A Si atom (in C3H9OSi; bonded to O and 2 C, and to O of the surface) of the adsorbed product of the step O-SiMe3* + H2O2 → O-SiMe2(OMe)* + H2O (earlier: SiMe3(NMe2) binds at O-H and loses NMe2 as HNMe2) on α-cristobalite SiO2(101) surface with 4.9 single silanol groups per nm² (surface coverage 0.61 nm⁻²) was studied in r2SCAN on r2SCAN+rVV10 geometries (remark: the product may have lower forms), where its net Bader charge of the silicon atom in the ground state equals 3.01 e, its q_Bader(Si) with the core hole (hole charge included) equals 2.57 e and its Bader electrons gained by the adsorbate upon core-hole creation (overestimates the charge transfer) equals 0.20.
A surface Si atom (bonded to H and 3 Si; 0.3 Å below the adsorbate-free surface's top heavy atom) beside reacted trisilylamine (split into H8NSi3 (on Si) and H (on Si)) on bare Si(100) p(2×2) surface with tilted dimers (surface coverage 0.85 nm⁻²) was studied in r2SCAN on r2SCAN+rVV10 geometries (remark: other products may be lower), where its net Bader charge of the silicon atom in the ground state equals 0.60 e and its q_Bader(Si) with the core hole (hole charge included) equals -0.69 e.
A surface Si atom (bonded to 3 N, and to O of the adsorbate; 1.4 Å below the adsorbate-free surface's top heavy atom) beside reacted MeSO3H (split into CH3O3S (on Si) and H (on N)) on amorphous Si3N4 with 4.3 NH2 and 4.3 NH per nm² (coverage 0.86 per nm²) was studied in r2SCAN on r2SCAN+rVV10 geometries (remark: one small patch, and a learned potential made the glass; the surface is metastable, as it has a lower form; other products may be lower), where its net Bader charge of the silicon atom in the ground state equals 3.12 e and its q_Bader(Si) with the core hole (hole charge included) equals 3.15 e.